Calculated properties

r²SCAN+SOC run on Y6Zn2AlIn3 (space group I4mm) finished: N(E) within ~0.4 eV of EF = 0.535 states/eV per atom